Calculated properties

r²SCAN + spin-orbit coupling predicts that holes in Mo3Te2S4 (P3m1) (remark: The undoped crystal's own electrons and holes change the coefficient by 10 μV/K or more up to 10²⁰ per cm³ at 300 K, up to 10²¹ at 600 K and up to 10²¹ at 900 K, and the second set's often at heavier doping and lower temperature too. Those values, of which some even have their sign reversed, hang on the overlap, and on giving electrons and holes the same relaxation time. r2SCAN can close a real gap. HSE06 gives these bands no gap) has a Seebeck coefficient at 900 K (doping 1e+18 per cm³) of -9 μV/K, a Seebeck coefficient at 900 K (doping 1e+19 per cm³) of -8 μV/K, a Seebeck coefficient at 900 K (doping 1e+20 per cm³) of 0 μV/K and a Seebeck coefficient at 900 K (doping 1e+21 per cm³) of 38 μV/K.

HSE06 + spin-orbit coupling predicts that negative charge carriers (e⁻) in ordered In0.5Ga0.5S (I4/mcm) has a Seebeck coefficient at 900 K (doping 1e+18 per cm³) of -17 μV/K, a Seebeck coefficient at 900 K (doping 1e+19 per cm³) of -38 μV/K and a Seebeck coefficient at 900 K (doping 1e+20 per cm³) of -85 μV/K.

HSE06 + spin-orbit coupling gives holes in Ca3MgO4 (Cmmm) a Seebeck coefficient at 900 K (doping 1e+18 per cm³) of 800 μV/K, a Seebeck coefficient at 900 K (doping 1e+19 per cm³) of 602 μV/K, a Seebeck coefficient at 900 K (doping 1e+20 per cm³) of 405 μV/K and a Seebeck coefficient at 900 K (doping 1e+21 per cm³) of 216 μV/K.

r²SCAN + spin-orbit coupling gives mobile holes (h⁺) in antifluorite Rb2S (Fm-3m) a Seebeck coefficient at 900 K (doping 1e+18 per cm³) of 895 μV/K, a Seebeck coefficient at 900 K (doping 1e+19 per cm³) of 696 μV/K, a Seebeck coefficient at 900 K (doping 1e+20 per cm³) of 498 μV/K and a Seebeck coefficient at 900 K (doping 1e+21 per cm³) of 299 μV/K.